Calculated properties

an isolated system of one neutral beryllium atom and one neutral mercury atom (lowest-energy state found, with respect to the isolated atoms) was studied in scalar-relativistic PBE0 (remark: not checked against measurements), where its pair interaction energy at an interatomic distance of 0.45 Å equals 722.2 eV, its pair interaction energy at an interatomic distance of 0.5 Å equals 533.8 eV, its pair interaction energy at an interatomic distance of 0.6 Å equals 310.2 eV, its pair interaction energy at an interatomic distance of 0.7 Å equals 190.1 eV, its pair interaction energy at an interatomic distance of 0.8 Å equals 118.0 eV and its pair interaction energy at an interatomic distance of 0.9 Å equals 74.07 eV.